Calculated properties

crystal; symmetry; system; method; remark; result; experiment
K3CuO2; Pnnm; -; r²SCAN+U; -; ΔEf -1.21 eV per atom; -
MgSnSb2; I-42d; temperature: 600, bands: hse06, carriers: electrons, doping: 19; strained cells' levels (r²SCAN, without spin-orbit coupling); -; electron deformation potential 4.4 eV; -
La₄O₅Te; I-4m2, No. 119; -; DFT (r2SCAN); -; ΔEf -3.44 eV per atom; -
K3As4OBr2Cl4F7; P1; -; hybrid DFT (HSE06); -; atomic volume 25.9 Å³/atom; -
yttrium oxytelluride(001) surface; I4/mmm, No. 139; -; DFT (r2SCAN); -; surface formation energy 0.70 J/m2; -
NaAgGaAlO₄; P2₁, No. 4; -; r²SCAN+rVV10, averaged at 300 K; -; direction-averaged hole mass 4.53 m_e; -
Cs₂Te₂S(201) surface; Pnma, No. 62; -; DFT (r2SCAN); -; ionisation energy 3.98 eV; -
Bi2Ge2O7; P21/c; -; DFT (r2SCAN); -; ΔEf -1.58 eV per atom; -
FeOCl-type titanium nitride bromide; -; -; Boltzmann equation in r²SCAN+rVV10; -; "coherence fraction κC/(κP + κC) at room temperature from r2SCAN BTE calculations 2.00 %; lattice thermal conductivity anisotropy ratio κ_max/κ_min at room temperature (BTE, r2SCAN) 14.53; minimum principal component of κph(300 K) from the BTE at the r²SCAN level 1.21 W/(m·K); mean relative spectral width of the phonon modes at room temperature from Boltzmann transport theory at the r²SCAN level 2.00 %; average lattice thermal conductivity at room temperature (r2SCAN+rVV10) 10.08 W/(m·K)"; -
LaNiO2; P4/mmm; -; r²SCAN+U; -; atomic volume 13.2 Å³/atom; -
Sr₅Al₂Sb₆; Pbam, No. 55; -; hybrid DFT (HSE06); -; calculated smallest valence-to-conduction band separation at the same k-point 0.59 eV; -
Bi₆O₆TeBr₄; Amm2, No. 38; -; hybrid DFT (HSE06); -; calculated energy band gap 0.91 eV; -
Ti₂Co₂Ir₂BeZn; R-3m, No. 166; -; DFT (r2SCAN); -; "calculated density 11.07 g/cm³; energy relative to competing phases 35 meV atom⁻¹; cohesive energy 5.32 eV per atom; electronic density of states at the Fermi level N(EF) 0.20 per eV per atom"; -
wurtzite beryllium sulfide(10-10) surface; -; -; r²SCAN+rVV10; -; surface formation energy 0.79 J/m2; -
RuTa3Se8; Imm2; -; DFT (r2SCAN); -; "vF (rms) 2.76 10⁵ m/s; ωp (E ∥ a) 2.71 eV; unscreened plasma frequency along b 0.44 eV; ħω_p,c 2.39 eV; maximum-to-median ratio of the three plasma frequency components, calculated with r2SCAN 1.1"; -
ZnBeTe₂; I-42d, No. 122; carriers: holes; PBEsol, with HSE06's band energies; -; "relative contribution of acoustic modes to the resistivity of holes, to the nearest 5% 10 %; hole density-of-states effective mass (HSE06 bands) 0.66 m_e"; -
Bi2ZrO4F2; P21/c; -; AMSET (on r²SCAN's bands); -; "electron mobility in the photodiode 18.4 cm²/(V s); photodiode hole mobility μh 1.1 cm²/(V s)"; -
NiZnAl10Ge2; I4mm; -; DFT (PBEsol); -; atomic volume 15.8 Å³/atom; -
Sc₄AsSe₃(20-21) surface; P6₃/mmc, No. 194; -; DFT (r2SCAN); -; surface formation energy 0.92 J/m2; -
Au₃AsS₃; R3c, No. 161; -; hybrid DFT (HSE06); -; calculated energy band gap 2.23 eV; -
Ca₂CdBi₂; Pm, No. 6; temperature: 300; DFT (r2SCAN); -; "four-phonon contribution to the total scattering rate of heat-carrying phonons at room temperature (BTE, r2SCAN) 11.0 %; phonon mean-free-path at a normalised accumulated thermal conductivity of 0.5 at room temperature (Peierls–Boltzmann equation, r²SCAN) 20.5 nm"; -
TcAlGe; I4mm, No. 107; -; DFT (r2SCAN); -; bulk modulus K 189 GPa; -
LiCu₂Al₄; R-3m, No. 166; -; DFT (r2SCAN); -; net magnetic moment μ 0.00 μB per atom; -
PrRe₂SiC(001) surface; Cmcm, No. 63; -; DFT (r2SCAN); -; work function 2.90 eV; -
Ni10Ge3O16; R-3m; -; r²SCAN+U; the magnetic order is undecided; "highest magnetic moment on any atom 1.71 Bohr magnetons; saturation magnetic polarisation Js 0.33 T; E(lowest non-FM order) − E(FM) -59 meV per magnetic atom"; -
half-Heusler ZrRuTe; -; temperature: 900, bands: hse06, carriers: holes, doping: 19; perturbation theory (r²SCAN); -; optical dielectric constant (AMSET input) 15.7; -
AlN; P6cc; -; HSEsol; -; net magnetic moment μ 0.00 μB per atom; -
NiAs-type VTe; P63/mmc; -; hybrid DFT (HSE06); -; "maximum phonon frequency ω_max at Γ (HSE06, no NAC) 216 cm^-1; maximum IR mode intensity calculated with HSE06 132 km/mol per formula unit; summed intensity of all IR-active modes per unit volume with the HSE06 hybrid functional 4.03 km/mol per Å³; strongest IR line intensity normalized to the sum of all IR intensities, calculated with HSE06 70 %; HSE06 frequency of the most intense IR mode 216 cm^-1"; -
HgZnSi2As3P; P1; start: r²SCAN; GW (G0W0@r²SCAN); -; calculated energy band gap 1.83 eV; -
CrTiVO6; P42nm; -; r²SCAN+U; -; atomic volume 10.0 Å³/atom; -
alpha-krypton difluoride; -; -; rev-vdW-DF2; -; calculated density 3.55 g/cm³; KrF2 (solid): density 3.22 g/cm³
RhO(OH); Pnma; no spin; r²SCAN+U; -; calculated energy band gap 1.55 eV; -